DFT results

Task: estimate the r2SCAN with spin–orbit coupling result for orthorhombic Pd3Nb2S8 (Pbam, #55).
Answer: valence-band spin-splitting energy 0.00 meV, valence-band spin-splitting constant 0.00 eV Å, CB spin splitting 0.00 meV and CB spin-splitting coefficient α 0.00 eV Å

Task: estimate the r2SCAN with spin–orbit coupling result for tetragonal lithium aluminum iodide (I-4, #82).
Answer: valence-band spin-splitting energy 0.00 meV, valence-band spin-splitting constant 0.07 eV Å and CB spin splitting 0.00 meV

Task: estimate the r2SCAN with spin–orbit coupling result for Ra2CdWO6 (Fm-3m).
Answer: valence-band spin-splitting energy 0.00 meV, valence-band spin-splitting constant 0.00 eV Å, CB spin splitting 0.00 meV and CB spin-splitting coefficient α 0.00 eV Å

Q: What does r2SCAN with spin–orbit coupling give for rhombohedral InAg2NaCl6 (R3, #146)?
A: The valence-band spin-splitting energy is 9 meV, the valence-band spin-splitting constant is 0.10 eV Å and the CB spin splitting is 0.00 meV.

Q: What does r2SCAN with spin–orbit coupling give for trigonal CaBa3Sb2O9 (P-3m1, #164)?
A: The valence-band spin-splitting energy is 0.00 meV, the valence-band spin-splitting constant is 0.00 eV Å, the CB spin splitting is 0.00 meV and the CB spin-splitting coefficient α is 0.00 eV Å.

Task: estimate the r2SCAN with spin–orbit coupling result for Ge3O4 (Pbam).
Answer: valence-band spin-splitting energy 0.00 meV, valence-band spin-splitting constant 0.00 eV Å, CB spin splitting 0.00 meV and CB spin-splitting coefficient α 0.00 eV Å

Q: What does r2SCAN with spin–orbit coupling give for hexagonal LiClO4·3H2O (P63mc, #186)?
A: The valence-band spin-splitting energy is 0.00 meV and the CB spin splitting is 0.00 meV.

Q: What does r2SCAN with spin–orbit coupling give for gamma-sodium hexafluorozirconate(IV)?
A: The valence-band spin-splitting energy is 0.00 meV, the valence-band spin-splitting constant is 0.00 eV Å, the CB spin splitting is 0.00 meV and the CB spin-splitting coefficient α is 0.00 eV Å.

Q: What does r2SCAN with spin–orbit coupling give for rhombohedral YFrS2 (R-3m, #166)?
A: The valence-band spin-splitting energy is 0.00 meV, the valence-band spin-splitting constant is 0.00 eV Å, the CB spin splitting is 0.00 meV and the CB spin-splitting coefficient α is 0.00 eV Å.

Q: What does r2SCAN with spin–orbit coupling give for rhombohedral Rb2ZrI6O18 (R-3, #148)?
A: The valence-band spin-splitting energy is 0.00 meV, the valence-band spin-splitting constant is 0.00 eV Å, the CB spin splitting is 0.00 meV and the CB spin-splitting coefficient α is 0.00 eV Å.

Task: estimate the r2SCAN with spin–orbit coupling result for orthorhombic CuLa2FrS4 (Cmcm, #63).
Answer: valence-band spin-splitting energy 0.00 meV, valence-band spin-splitting constant 0.00 eV Å, CB spin splitting 0.00 meV and CB spin-splitting coefficient α 0.00 eV Å

Task: estimate the r2SCAN with spin–orbit coupling result for triclinic C15H10ClN3O5 (P-1, #2).
Answer: valence-band spin-splitting energy 0.00 meV, valence-band spin-splitting constant 0.00 eV Å, CB spin splitting 0.00 meV and CB spin-splitting coefficient α 0.00 eV Å